{"compound": "Ti₇NbN₈", "space_group": "Fm-3m, No. 225", "system": "neutral missing Ti atom, Wyckoff position 24d at (0, 0.25, 0.25), in the Ti-rich limit", "method": "r²SCAN", "defect formation energy [eV]": 2.72}
{"compound": "pyrite-type CdS₂", "system": "Cl replacing S", "method": "r²SCAN with HSE06 band edges", "remark": "further charges may be stable", "unpaired electrons (charge 0)": 1, "unpaired electrons (charge -1)": 0.00}